DFT results

r²SCAN+rVV10 gives ZrCp(NMe2)3 adsorbed on hydroxylated wurtzite ZnO(0001), with 5.6 bridging OH per nm² (molecular adsorption, coverage 0.92 nm⁻²) (remark: partly dissociated, with a bond stretched by over 18%; the slab has an unscreened polarization field; a bond of the surface opens) a length of the shortest adsorbate-to-surface Zr-O bond of 2.22 Å, a length of the shortest adsorbate-to-surface N-Zn bond of 2.01 Å, a shortest H···N hydrogen-bond distance (surface O-H donor) of 1.87 Å, a largest adsorption-induced change in Zr-N bond length of 0.451 Å, a largest adsorption-induced change in Zr-C bond length of 0.071 Å and a largest adsorption-induced change in C-N bond length of 0.020 Å.

rev-vdW-DF2 gives ZrCl4 adsorbed on the clean RuO2(110) surface (molecular adsorption, coverage 0.85 nm⁻²) (remark: partly dissociated, with a bond stretched by over 18%) a length of the shortest adsorbate-to-surface Zr-O bond of 2.10 Å.